First-principles data

We ran RPBE on the (101) surface of Gd2Al3Si4 in Cmce and found that its adsorption energy of H by RPBE is -0.36 eV.
When the (1 1 0) surface plane of HfMoN in P4/nmm (slab: large) is calculated with RPBE, the adsorption energy of H by RPBE is -0.663 eV.
We ran RPBE on the (10-12) surface of LaAlSi2 in P-3m1 and found that its adsorption energy of H by RPBE is -0.23 eV.
We ran RPBE on the (1 0 0) surface plane of Y₄InTe₃ in Pm-3m and found that its adsorption energy of H by RPBE is -0.10 eV.
When the (0 1 0) surface plane of Ti₁₁Co₄Ga₉ in Cmmm is calculated with RPBE, the adsorption energy of H by RPBE is -0.62 eV, the adsorption energy of OH by RPBE is -1.741 eV and the adsorption energy of H less that of OH by RPBE is 1.13 eV.
When the (0 1 0) surface plane of LaAu₁₁Zn in C2/m is calculated with RPBE, the adsorption energy of H by RPBE is 0.16 eV, the adsorption energy of Cl by RPBE is -0.33 eV and the adsorption energy of H less that of Cl by RPBE is 0.49 eV.
We ran RPBE on the (01-12) surface of In2Ti5N3 in R-3m and found that its adsorption energy of H by RPBE is -0.41 eV, its adsorption energy of OH by RPBE is -1.311 eV and its adsorption energy of H less that of OH by RPBE is 0.90 eV.
We ran RPBE on the (201) surface of Mg2Pd4CdTl in Pbam and found that its adsorption energy of H by RPBE is -0.29 eV.
When the (1 0 0) surface plane of Cu₂NiO₃ in Pmmn (slab: large) is calculated with RPBE (remark: relaxed again to a volume 9% larger than its try's), the adsorption energy of H by RPBE is -0.981 eV.
When the (0 0 1) surface plane of NiZr₃N₃ in P4/mmm (slab: large) is calculated with RPBE, the adsorption energy of H by RPBE is -0.231 eV.
We ran RPBE on the (221) surface of Ni5Zn2Sb in Cmmm (slab: large) and found that its adsorption energy of H by RPBE is -0.696 eV.
When the (101) surface of Ca2Cu2HfS5 in C2/m is calculated with RPBE (remark: relaxed again to an a axis 9% longer than its try's), the adsorption energy of H by RPBE is 0.35 eV.
We ran RPBE on the (1 1 2) surface plane of Ho₂Hg₃Pb₃ in Pmmm and found that its adsorption energy of H by RPBE is 0.13 eV.
We ran RPBE on SmMgPt in P-62m and found that its adsorption energy of H by RPBE is -0.66 eV and its adsorption energy of H less that of NH2 by RPBE is 0.50 eV.
We ran RPBE on the (11-20) surface plane of Ni₂Ge in P6₃/mmc and found that its adsorption energy of H by RPBE is -0.42 eV, its adsorption energy of O by RPBE is 0.62 eV and its adsorption energy of H less that of O by RPBE is -1.04 eV.
When the (001) surface of Hf3Se2 in I4/mmm is calculated with RPBE, the adsorption energy of H by RPBE is 0.74 eV.